Task: estimate the r2SCAN50 result for Al2S3 in C2/m (on the lattice of Ga2S3).
Answer: calculated energy band gap 5.82 eV
In experiments on unstrained Al2S3 (α, P61), the band gap is 4.1 eV (300 K).

Task: estimate the HISS result for ordered SrRu2Si1.5Ge0.5 in Amm2.
Answer: calculated energy band gap 0.00 eV